Q: What does r²SCAN give for Hf3ZrO8 in P-1?
A: The formation energy is -3.8 eV atom⁻¹.

Task: estimate the evGW0@r2SCAN result for C₅RuSe₅ in C2/c.
Answer: calculated bandgap 2.3 eV

Q: What does GGA-PBEsol give for Ca7Bi3O2 in I4/mmm (on the lattice of Sr7Bi3O2)?
A: The calculated bandgap is 0.0 eV.

Q: What does GGA-PBEsol give for Pd4Co5 in I4/mmm (remark: doubtful)?
A: The magnetization M is 1.1 μ_B/atom.

Q: What does LAK give for CdAsP in C2 (using the CdSbP cell parameters)?
A: The calculated minimum direct band gap is 1.390 eV.

Task: estimate the r²SCAN result for HfMnRhGe in F4̄3m.
Answer: elastic modulus C44 91.23 GPa, Poisson's ratio ν_H in the Hill approximation 0.300, isotropic aggregate V_P 5.322 km/s, transverse acoustic velocity v_T in polycrystalline form 2.845 km/s and Debye temperature derived from elastic moduli 388.8 K

Task: estimate the AM05 result for GaBiS4 in Cmmm (remark: doubtful: it includes the strain energy of another functional's geometry).
Answer: formation energy 0.0 eV atom⁻¹

Task: estimate the SOGGA11 result for Ga4NPAs2 in P-4m2.
Answer: atomic volume 19 Å³/atom